Simulation summary

[r²SCAN] TmNi4Au [F-43m]: mean spins with what they induce (Ni) = 0.33 μB
[r²SCAN] Sc2SiSe [R-3m]: resistivity times mean free path along worst axis = 50.6 ×10⁻¹⁶ Ω m²
[r2SCAN+U] NaCeTi2O6 [R32]: electron density of states mass = 1.1 m_e, effective density of conduction states at 300 K = 3e+19 per cm³, distance to the next conduction band of its spin = 0.00 eV, distance to the conduction bottom of the other spin = 0.07 eV, hole mass = 19 m_e, hole density of states mass = 6.8 m_e
[r²SCAN] silver chromium diselenide (AgCrSe2) [R-3m]: electrons per atom (filled shells, Ag 4d) = 9.8, band centre from the valence band top (filled shells, Ag 4d) = -4.04 eV, electrons per atom (filled shells, Cr 3d) = 4.7, band centre from the valence band top (filled shells, Cr 3d) = -2.34 eV, electrons per atom (filled shells, Se 4p) = 4.7, band centre from the valence band top (filled shells, Se 4p) = -3.10 eV
[r²SCAN] SrAg2SiSe2S2 [C2]: field gradient Vzz (Se) = 21.9 ×10²¹ V/m², field gradient's asymmetry (Se) = 0.70, field gradient Vzz (S) = 9.52 ×10²¹ V/m², field gradient's asymmetry (S) = 0.67, quadrupole coupling size (S) = 16.0 MHz, highest NQR line (S) = 8.57 MHz
[r²SCAN] Ba2O(SO4) [C2/m]: mean electron effective mass = 0.57 m_e
[r²SCAN] Ni6ZnGe [P-6m2]: states at the Fermi level per eV per atom of its element (Ni 3d) = 0.82, states at the Fermi level per eV per atom of its element (Zn 3d) = 0.012, states at the Fermi level per eV per atom of its element (Ge 4s) = 0.030, states at the Fermi level per eV per atom of its element (Ge 4p) = 0.16
[r2SCAN+rVV10] zirconium diselenide (ZrSe2) [P63mc]: bulk over shear modulus = 1.68, longitudinal sound speed = 3.36 km/s, transverse sound speed = 1.94 km/s, mean sound speed = 2.15 km/s, Debye temperature = 216 K, minimum lattice thermal conductivity = 0.46 W/(m K)